Calculated properties

With rev-vdW-DF2, we obtain for a 4-atom Ti cluster on β-Si3N4(10-10) with 4.5 NH2 and 4.5 NH per nm² (unreacted with the surface) (remark: the same calculation in r2SCAN+rVV10 missed its lab check; may include a change of the surface itself; rests on an intact structure that is metastable against reacting with the surface; the flat form isn't level) an energy of the heaped or upright form less the flat-lying form of -0.09 eV.
Calculations on interstitial H near the interface of Si3N4 on the polar faces of Al0.25Ga0.75N (N-face Al0.25Ga0.75N(000-1)/a-Si3N4 interface 2, 5.7 Å inside the Si3N4, first shell of 1 N for defect charge +1 and 1 Si for -1) with hybrid DFT (HSE06) (remark: one site in one model; the defect moves or rebonds away from this site; its depth differs with its charge; this method missed its lab check) yield a transition level above valence band of Al0.25Ga0.75N (+1/-1) of 2.66 eV, a transition level below conduction band of Al0.25Ga0.75N (+1/-1) of 1.06 eV, a transition level above valence band of amorphous Si3N4 (+1/-1) of 1.95 eV and a transition level below conduction band of amorphous Si3N4 (+1/-1) of 2.50 eV.
With DD-r2SCAN, we obtain for a substitutional scandium impurity at the hafnium site paired with a hydrogen interstitial defect (Sc(Hf)–H(i)) in o-hafnium dioxide (Pca2_1, no. 29) (ground-state structure at each charge state q) (remark: not checked against measurements) a transition level above valence band (0/-2) of 4.71 eV, a pressure coefficient of the transition level's height above the valence band (0/-2) of 10 meV/GPa and a pressure coefficient of the transition level's depth below the conduction band (0/-2) of 2 meV/GPa.
With CCSD(T)//ωB97X-D3(BJ), we obtain for the gas-phase protolysis Si(OCH3)4 + PH3 → CH3OSi(OCH3)(PH2)OCH3 + CH3OH a reaction enthalpy at 298 K of 107.9 kJ/mol.
With PBEsol on r2SCAN+rVV10 geometries, we obtain for a SrTiO3/CaTiO3 superlattice (perovskite structure, (110) orientation) (1 and 3 cation planes in turn, stress-free, space group Pcc2, pseudocubic axes a ≤ b) (remark: not checked against measurements) a mean Born effective charge of Ti along a of 6.76 e, a mean Born effective charge of Ti along b of 6.76 e, a mean Born effective charge of Ti along c of 6.05 e, a mean Born effective charge of O along a of -3.08 e, a mean Born effective charge of O along b of -3.08 e and a mean Born effective charge of O along c of -2.87 e.
With HSE06 on r2SCAN geometries, we obtain for an O atom (bonded to 1 Ga and 2 Zn; 3.83 Å from the defect) at interstitial H (charge +1; as a hydroxyl; nearest metals Zn at 2.5 Å, Ga at 2.5 Å, Zn at 2.5 Å, Zn at 2.6 Å and Ga at 2.8 Å) in amorphous Ga-Zn oxide (Ga:Zn = 1:1) (remark: such values missed their lab check; a learned potential made the glass; includes a lasting rearrangement of the glass) a quadrupole coupling C_Q of ¹⁷O of 5.28 MHz.
With hybrid DFT (HSE06), we obtain for an O vacancy with added H near the interface of Al2O3 on GaN(0001) (2.7 Å into the amorphous Al2O3 from interface 1, the Ga face, (0001), of GaN against Al2O3) (remark: one site in one model; this method missed its lab check) an isotropic Al-27 hyperfine coupling of the atom with the most spin (charge state 0) of 1043.2 MHz.
Calculations on a Zn atom (bonded to 5 O; 3.98 Å from the defect) at an O vacancy (charge 0; the missing O was bonded to 2 In and 2 Zn; nearest metals Zn at 1.6 Å, Zn at 1.7 Å, In at 2.0 Å, In at 2.3 Å and Ga at 3.3 Å) in a-In–Ga–Zn–O with cation ratio In:Ga:Zn = 5:1:3 with HSE06 on r2SCAN geometries (remark: such values missed their lab check; a learned potential made the glass; the structure isn't a minimum in HSE06) yield a quadrupole coupling C_Q of ⁶⁷Zn of -20.9 MHz.
With harmonic transition-state theory on r2SCAN+rVV10//rev-vdW-DF2, we obtain for the reaction Rh(EtCp)(CO)2* + H* → Rh(CO)2* + EtCpH* on Rh(111) precovered with 10.2 H per nm² (1.57 nm² cell, EtCpH: 1-ethylcyclopentadiene) (remark: the same calculation in rev-vdW-DF2 missed its lab check on clean surfaces' barriers; the barrier may be too high, as the path starts above the reactants' lowest state; the slab's lower magnetic state isn't used; may be too fast, as any rise to the separated fragments isn't counted) a log10 of the forward rate constant in s⁻¹ (200 °C, per site at unit coverages) of -6.4, a log10 of the forward rate constant in s⁻¹ (300 °C, per site at unit coverages) of -2.9 and a log10 of the forward rate constant in s⁻¹ (400 °C, per site at unit coverages) of -0.4.
Calculations on an interstitially incorporated O2 molecule in amorphous gallium-zinc oxide (Ga:Zn molar ratio of 2:1) with DD-PBE0 (remark: a learned potential made the glass; not checked against measurements, and a related check on crystals missed) yield a standard deviation over sites beside voids of the effective correlation energy U of 0.51 eV.
With r2SCAN with semicore states, we obtain for an O atom (bonded to 1 In, 1 Ga and 2 Zn at 1.94 to 2.11 Å) in a-In–Ga–Zn–O with cation ratio In:Ga:Zn = 4:1:1 (defect-free, melt-quenched sample 6) (remark: such values missed their lab check; a learned potential made the glass; the sign means little, as η is near 1) a quadrupole coupling C_Q of ¹⁷O of 1.55 MHz.
With r2SCAN+rVV10, we obtain for a short-circuited TiN(111)/HfO2(001)/TiN(111) capacitor with a polar Pca2_1 film and Ti-terminated electrodes (8 cation planes thick, rock-salt TiN strained to fit the film, abrupt single-domain model, polarization counted from cubic fluorite, with 1/2 O removed and 1/2 F added for each outermost cation at its top interface, polarized toward the top interface, at the interface that the polarization points toward) (remark: not checked against measurements) a distance from the film's outermost cations to the electrode's first plane of 2.60 Å, a buckling of the electrode's first plane of 0.16 Å, a Bader charge of the nearer half of the electrode of 4.05 e/nm², a mean Bader charge of the film's outermost F of -0.82 e, a mean Bader charge of the film's outermost O of -1.42 e and a greatest height of the film's F beyond its outermost cations of 0.52 Å.
Calculations on N on O's site next to interstitial H in theta-Al2O3 (C2/m) (charge +1, spin 1/2, on the O site with 3 Al at a mean 1.79 Å, about C1 symmetry) with hybrid DFT (HSE06) (remark: this charge is never the stable one) yield a net spin on all the Al atoms of 0.01 electrons, a net spin on all the H atoms of 0.00 electrons, a net spin on all the N atoms of 0.85 electrons and a net spin on all the O atoms of 0.14 electrons.
With r2SCAN+rVV10, we obtain for the etch step *OH + *OH → *O + H2O(g) (H2O forming from OH and a neighbouring OH; once the site has reacted with 2 HBr) on clean hexagonal La2O3(0001) (simulation box with 1.20 nm² in-plane area) (remark: not checked against measurements; the initial surface may have a lower form; the product is barely a minimum) a reaction energy (to the adsorbed products, before desorption) of 1.11 eV.
With transition-state theory with Eckart tunneling on PBE0-D3(BJ)//ωB97X-D3(BJ), we obtain for InHF2 + H2 → InH2F + HF (gas-phase protonolysis) (remark: the same calculation in ωB97M-V missed its lab check on rates) a log10 of the rate constant in cm³ molecule⁻¹ s⁻¹ (100 °C, high-pressure limit) of -21.2, a log10 of the rate constant in cm³ molecule⁻¹ s⁻¹ (200 °C, high-pressure limit) of -19.2, a log10 of the rate constant in cm³ molecule⁻¹ s⁻¹ (300 °C, high-pressure limit) of -17.9 and a log10 of the rate constant in cm³ molecule⁻¹ s⁻¹ (400 °C, high-pressure limit) of -16.9.
Calculations on Mg in place of one Sc atom in the top plane of the Sc-terminated ScSi(010) surface (axes c < a < b) with BEEF-vdW on rescaled rev-vdW-DF2 geometries (remark: the same calculation in rev-vdW-DF2 missed its lab check on pure metals) yield a substitution energy (Mg taken from solid Mg, Sc returned to solid Sc) of 1.24 eV.